Calculated properties

Mg2TiSiO6 in R3, +3% uniaxial strain along [0001], other dimensions held by MACE-MPA-0 (machine-learned potential) => lowest optical-branch frequency at the BZ center (negative for an imaginary mode) 199.2 cm⁻¹
hexagonal-diamond germanium in P6$_{3}$/mmc, #194 by PET-OMAD-S (machine-learned potential) => lowest optical-branch frequency at the BZ center (negative for an imaginary mode) 59.75 cm⁻¹
half-Heusler PtTiGe, +2.4% uniaxial strain along [001], other dimensions held by DFT-PBE => lowest optical-branch frequency at the BZ center (negative for an imaginary mode) 177.9 cm⁻¹
Li$_{2}$ClBr in R-3m, #166 by DFT-PBE => lowest optical-branch frequency at the BZ center (negative for an imaginary mode) 80.24 cm⁻¹, ε$_{∞}$ (isotropic average) 3.198, n$_{avg}$ (long-wavelength limit, mean over directions) 1.788, signed birefringence (n$_{ε}$ − n$_{ω}$) -0.009